monoclinic Ca<sub>3</sub>TmSb<sub>3</sub> [Cc, #9], 121Sb nuclear gamma resonance (NGR) spectrum
functional: r²SCAN+rVV10
average isomer shift relative to InSb: 1.51 mm/s

hexagonal Pd<sub>5</sub>Sb<sub>2</sub> [P6<sub>3</sub>cm, #185], 121Sb nuclear gamma resonance (NGR) spectrum
functional: r2SCAN
average isomer shift relative to InSb: 1.57 mm/s

monoclinic CaY<sub>3</sub>Sb<sub>4</sub> [P2/c, #13], 121Sb nuclear gamma resonance (NGR) spectrum
functional: r²SCAN+rVV10
average isomer shift relative to InSb: 1.12 mm/s

triclinic Sb<sub>2</sub>S<sub>6</sub>O<sub>21</sub> [P-1, #2], 121Sb nuclear gamma resonance (NGR) spectrum
functional: r²SCAN+rVV10
average isomer shift relative to InSb: -10.13 mm/s

monoclinic Ca<sub>3</sub>SbP [Cm, #8], 121Sb nuclear gamma resonance (NGR) spectrum
functional: r²SCAN+rVV10
average isomer shift relative to InSb: 1.55 mm/s

monoclinic Rb<sub>4</sub>Ba<sub>2</sub>SnSb<sub>4</sub> [Cc, #9], 121Sb nuclear gamma resonance (NGR) spectrum
functional: r²SCAN+rVV10
average isomer shift relative to InSb: 0.53 mm/s

monoclinic SrSb<sub>2</sub>B<sub>4</sub>O<sub>12</sub> [C2/c, #15], 121Sb nuclear gamma resonance (NGR) spectrum
functional: r2SCAN
average isomer shift relative to InSb: 8.85 mm/s

triclinic Cs<sub>2</sub>HgSb<sub>4</sub>S<sub>8</sub> [P-1, #2], 121Sb nuclear gamma resonance (NGR) spectrum
functional: r²SCAN+rVV10
average isomer shift relative to InSb: -3.83 mm/s

Hf10FeSb5 [I422], 121Sb Mössbauer spectrum
functional: r2SCAN
average isomer shift relative to InSb: 2.53 mm/s

tetragonal Ca<sub>2</sub>SnSb<sub>4</sub> [P-4m2, #115], 121Sb nuclear gamma resonance (NGR) spectrum
functional: r²SCAN+rVV10
average isomer shift relative to InSb: -0.78 mm/s

rhombohedral Sb<sub>2</sub>PoSe<sub>2</sub> [R3m, #160], 121Sb nuclear gamma resonance (NGR) spectrum
functional: r²SCAN+rVV10
average isomer shift relative to InSb: -6.64 mm/s

Sb7O5F11 [C2], 121Sb Mössbauer spectrum
functional: r2SCAN
average isomer shift relative to InSb: -5.93 mm/s

Ca3Zn2Sb4 [C2/m], 121Sb Mössbauer spectrum
functional: r²SCAN+rVV10
average isomer shift relative to InSb: 0.62 mm/s

LaYAg2Sb4 [P4mm], 121Sb Mössbauer spectrum
functional: r²SCAN+rVV10
average isomer shift relative to InSb: -0.05 mm/s

monoclinic CaLaY<sub>2</sub>Sb<sub>4</sub> [P2/m, #10], 121Sb nuclear gamma resonance (NGR) spectrum
functional: r²SCAN+rVV10
average isomer shift relative to InSb: 1.00 mm/s

BaMgSb2 [I4/mmm], 121Sb Mössbauer spectrum
functional: r²SCAN+rVV10
average isomer shift relative to InSb: -0.15 mm/s

monoclinic Cd<sub>2</sub>Sb<sub>3</sub>Br [C2/c, #15], 121Sb nuclear gamma resonance (NGR) spectrum
functional: r²SCAN+rVV10
average isomer shift relative to InSb: -0.66 mm/s

CoSb2O6 [P321], 121Sb Mössbauer spectrum
functional: r2SCAN
average isomer shift relative to InSb: 7.69 mm/s

MgSn2Sb2 [Cmc21], 121Sb Mössbauer spectrum
functional: r²SCAN+rVV10
average isomer shift relative to InSb: -1.05 mm/s

monoclinic CaPtAuSb<sub>2</sub> [P2<sub>1</sub>/m, #11], 121Sb nuclear gamma resonance (NGR) spectrum
functional: r2SCAN
average isomer shift relative to InSb: 0.04 mm/s

rhombohedral ordered Zr<sub>0.25</sub>Ti<sub>0.75</sub>Sb [R3, #146], 121Sb nuclear gamma resonance (NGR) spectrum
functional: r2SCAN
average isomer shift relative to InSb: 0.74 mm/s

rhombohedral Fe<sub>3</sub>NiSb<sub>12</sub> [R-3, #148], 121Sb nuclear gamma resonance (NGR) spectrum
functional: r2SCAN
average isomer shift relative to InSb: -0.77 mm/s

orthorhombic BaSbAs [Amm2, #38], 121Sb nuclear gamma resonance (NGR) spectrum
functional: r²SCAN+rVV10
average isomer shift relative to InSb: -1.38 mm/s

trigonal Ca<sub>3</sub>Ni<sub>2</sub>Cu<sub>2</sub>Sb<sub>4</sub> [P-3m1, #164], 121Sb nuclear gamma resonance (NGR) spectrum
functional: r2SCAN
average isomer shift relative to InSb: 1.66 mm/s

tetragonal Ca<sub>7</sub>Sb<sub>3</sub>N<sub>2</sub> [I4/mmm, #139], 121Sb nuclear gamma resonance (NGR) spectrum
functional: r²SCAN+rVV10
average isomer shift relative to InSb: 1.45 mm/s

FrSb2Se4 [P-1], 121Sb Mössbauer spectrum
functional: r²SCAN+rVV10
average isomer shift relative to InSb: -4.93 mm/s

tetragonal La<sub>2</sub>Pt<sub>4</sub>GeSb<sub>3</sub> [P-4m2, #115], 121Sb nuclear gamma resonance (NGR) spectrum
functional: r2SCAN
average isomer shift relative to InSb: 1.76 mm/s

tetragonal Hf<sub>10</sub>VSb<sub>5</sub> [I422, #97], 121Sb nuclear gamma resonance (NGR) spectrum
functional: r2SCAN
average isomer shift relative to InSb: 2.52 mm/s

monoclinic MgNb<sub>2</sub>Rh<sub>3</sub>Sb<sub>3</sub> [Cc, #9], 121Sb nuclear gamma resonance (NGR) spectrum
functional: r2SCAN
average isomer shift relative to InSb: 2.47 mm/s

Nb4Ir5Sb5 [I-4], 121Sb Mössbauer spectrum
functional: r2SCAN
average isomer shift relative to InSb: 2.33 mm/s

AlSb2S4Cl [C2/m], 121Sb Mössbauer spectrum
functional: r²SCAN+rVV10
average isomer shift relative to InSb: -6.20 mm/s

orthorhombic Sc<sub>3</sub>ZrSb<sub>4</sub> [Cmmm, #65], 121Sb nuclear gamma resonance (NGR) spectrum
functional: r²SCAN+rVV10
average isomer shift relative to InSb: 1.42 mm/s